breakdown of Mo(C₆H₆)₂* into Mo(C₆H₆)* and C₆H₆* on an Mo(110) surface carrying a preadsorbed H layer of 11.4 atoms per nm², 1.75 nm² cell by harmonic transition-state theory on RPBE//rev-vdW-DF2 (remark: any barrier to entering the layer is left out; DFT didn't follow the whole path; may be too fast, as any rise to the separated fragments isn't counted) -> log10(reaction probability per collision from the gas) at 300 °C, site blocking by the layer ignored -17.1
the reaction Ru(Me-amd)2(CO)2* → Ru(Me-amd)2(CO)* + CO* on Ru(0001) precovered with 12.6 Si per nm², 1.59 nm² cell, Me-amd: N,N'-dimethylacetamidinate by harmonic transition-state theory on rev-vdW-DF2 (remark: this method missed its lab check on clean surfaces' barriers; the layer has a lower arrangement that the search missed; the surface itself rearranges; the layer rearranges into a lower form than its reference; the search may have missed a lower arrangement of the layer; DFT didn't follow the whole path; may be too fast, as any rise to the separated fragments isn't counted) -> common logarithm of the reaction probability per molecule striking the surface from the gas at 300 °C -6.1
reaction AlH3(N(CH3)3)* → AlH2(N(CH3)3)* + H* on Al-terminated θ-CuAl2(001) precovered with 2.2 dmap per nm², 1.83 nm² cell, dmap: 1-dimethylamino-2-propoxide by harmonic transition-state theory on RPBE//rev-vdW-DF2 (remark: the saddle has no imaginary mode on a rigid slab; the surface itself rearranges; may be too fast, as any rise to the separated fragments isn't counted) -> log10(reaction probability per collision from the gas) at 300 °C, site blocking by the layer ignored -15.7
reaction Rh(acac)(cod)* → Rh(cyclo[CH2CH2CHCHCH2CHCHCH])(acac)* + H* on Rh(111) precovered with 5.1 H per nm², 1.57 nm² cell, acac: acetylacetonate, cod: 1,5-cyclooctadiene by harmonic transition-state theory on rev-vdW-DF2 (remark: this method missed its lab check on clean surfaces' barriers; any barrier to entering the layer is left out; may be too fast, as any rise to the separated fragments isn't counted) -> log10(reaction probability per collision from the gas) at 300 °C, site blocking by the layer ignored 0.0